Within GGA-PBEsol, molybdenum diselenide in #205 is found to have a formation energy per atom of -0.16 eV per atom. Experimentally, MoSe2 (P63/mmc) has a formation enthalpy of -234.4 kJ/mol (298 K, fluorine combustion calorimetry).

ZnBi2F12 in #2 was studied in r2SCAN+D3(BJ)+SOC, where its average electron effective mass equals 0.81 m₀.

Within revTPSS, As_Rh^0 (12-fold site) in SrRh6GeAs3 in #187 (33-atom cell) is found to have a N(E) within ~0.4 eV of EF of 0.474 states/eV per atom.

Co3Cu in #166 was studied in r²SCAN, where its average volume per atom equals 11.0 Å³ per atom.

A film, in (10-10) orientation, of Hf6Sn2Ge (about 13 Å thick (on the ordered crystal's own axes)) was studied in GGA-PBEsol, where its E_vac − EF equals 4.07 eV.

V_As^0 (site 5 of 8) in Ga3Al5As8 in #6 (64-atom cell, from the pure elements) was studied in HSE (remark: doubtful: it includes the strain energy of another functional's geometry), where its defect formation enthalpy ΔHf equals 4.58 eV.

Nb_Zr in Mg2ZrTiN4 in #10 (1 in 4) was studied in r²SCAN, where its energy of substitution equals 1.20 eV.

Within r²SCAN, Mg_Ca (next to 6 Ca and 8 Pd) in Ca3LaPd4 in #123 (1 in 12) (remark: doubtful) is found to have a N(E) within ~0.4 eV of EF of 0.368 states/eV per atom.

The (100) surface plane of D022-TiNi3 (7.1 Å film) was studied in r²SCAN, where its calculated band-gap energy equals 0.00 eV.

Within mTASK, V_In^0 (site 1 of 4) in In4Ga3PAs6 in #1 (28-atom cell) (remark: doubtful: the moment doesn't fit the electron count, so bands are partly filled on this k-mesh) is found to have a net μ_spin per cell of 1.543 μB and a maximum site-projected spin moment of 0.297 μB.

The (010) surface of NiV2S4 in C2/m (4.8 Å film) was studied in PBEsol+DMFT, where its largest persistent d-electron local moment in the paramagnet equals 0.773 μB, its highest instantaneous on-site magnetic moment of the d electrons equals 1.980 μB and its quasiparticle mass renormalisation equals 1.599.

Mg_Ag (next to 8 Ag and 4 Ga) in Ag6GaAl in #123 (1 in 24) was studied in GGA-PBEsol (remark: doubtful), where its energy of substitution equals -0.48 eV.

Cr_V in V2PtSi2 in #127 (1 in 12) was studied in r²SCAN (remark: doubtful: it includes the strain energy of another functional's geometry), where its energy of substitution equals 0.21 eV.

Within r2SCAN+D4, Mg2CdHgSe4 in #8 (remark: doubtful: it includes the strain energy of another functional's geometry) is found to have a ΔE_mix vs. R3m Cd3HgSe4 and R3m Mg3HgSe4 of 1.956 meV/atom.

Within HSE, the (100) surface plane of RbAuSe in #63 (13.5 Å film) is found to have a calculated Eg (direct) of 2.572 eV.

The (11-20) surface plane of VPdS2 in #187 (9.2 Å film) was studied in WC, where its N(E) within ~0.2 eV of EF equals 0.592 states/eV per atom.